Calculated properties

* zinc-blende GaP in F-43m, O on P's site next to Si on Ga's site, charge -1, spin 1/2, about C1 symmetry, nucleus: Ga with 4 P at 2.37 to 2.39 Å, 7.09 Å from the atom with the most spin: DD-PBE0 on HSE06 geometries (remark: this charge is never the stable one; the isotropic part lacks core polarization) A_iso(⁶⁹Ga) 212 MHz, axial hyperfine coupling constant b of ⁶⁹Ga (with A∥ = a + 2b) 6.34 MHz
* zinc-blende GaAs in F-43m, Ga on As's site next to N on As's site, charge +1, spin 1/2, about C1 symmetry, nucleus: Ga with 1 N at 2.03 Å, 1 Ga at 2.46 Å and 2 As at 2.54 to 2.58 Å, 2.46 Å from the atom with the most spin: HSE06 (remark: rough, as it's sensitive to the k-mesh; the isotropic part lacks core polarization) A_iso(⁶⁹Ga) 42.7 MHz, axial hyperfine coupling constant b of ⁶⁹Ga (with A∥ = a + 2b) 14.6 MHz
* gallium mononitride (GaN), Co replacing Ga (Co_Ga), charge +1, spin 5/2, about C3v symmetry, nucleus: Ga with 4 N at 1.93 to 1.98 Å, 3.2 Å from the atom with the most spin, mean of 6 alike: HSE06 (remark: the isotropic part lacks core polarization) A_iso(⁶⁹Ga) -3.34 MHz, axial hyperfine coupling constant b of ⁶⁹Ga (with A∥ = a + 2b) 1.48 MHz
* β-Ga2O3 in C2/m, Li on Ga's site next to Ti on Ga's site, charge +1, spin 1, on the Ga site with 4 O at a mean 1.84 Å and the Ga site with 6 O at a mean 2.00 Å, about C1 symmetry, nucleus: Ga with 4 O at 1.82 to 1.89 Å, 1.89 Å from the atom with the most spin: r2SCAN on HSE06 geometries (remark: the isotropic part lacks core polarization; in a test radical the isotropic part was over 25% off the all-electron value) A_iso(⁶⁹Ga) -40.2 MHz, axial hyperfine coupling constant b of ⁶⁹Ga (with A∥ = a + 2b) 0.69 MHz